Simulation summary

formula & symmetry & system & functional & energy of formation [eV per atom] \\
\hline
CrMn2GaN & P4/mmm & P4/mmm order with 33% unlike pairs & LDA & -0.46 \\
GeSiSn$_{2}$ & No. 115 & - & BLYP & 0.10 \\
VPt2S6 & - & sheet & MACE-MPA-0 (machine-learned potential) & -0.44 \\
Sb4S4BrI3 & Pm & - & PBE+D3(BJ) & -0.56 \\